DFT results

- orthorhombic H2I3 [No. 43]: HISS density of states within about 0.2 eV of the Fermi level 0.399 states/eV per atom
- tetragonal PdPtMg2 [No. 123]: DFT-LDA density of states within about 0.2 eV of the Fermi level 0.229 states/eV per atom, mean Fermi velocity 10.57 10⁵ m/s
- rhombohedral Cu3AgCo [No. 160]: HSE06 hybrid DFT density of states within about 0.2 eV of the Fermi level 0.261 states/eV per atom, spin polarisation near the Fermi level -12.70 %, largest spin moment on one atom 1.940 μB
- rhombohedral W2NbC2 [No. 166]: r2SCAN meta-GGA density of states within about 0.2 eV of the Fermi level 0.397 states/eV per atom
- tetragonal CuNiZrSi2 [No. 119]: TM density of states within about 0.2 eV of the Fermi level 0.272 states/eV per atom
- tetragonal ordered IrIn0.5Ga0.5 [No. 123]: DFT (PBEsol) density of states within about 0.2 eV of the Fermi level 0.312 states/eV per atom, mean Fermi velocity 7.899 10⁵ m/s
- orthorhombic CuNiSc [No. 63]: HSE03 density of states within about 0.2 eV of the Fermi level 0.545 states/eV per atom
- tetragonal Ga2IrRu [No. 123]: AM05 density of states within about 0.2 eV of the Fermi level 0.465 states/eV per atom, mean Fermi velocity 5.219 10⁵ m/s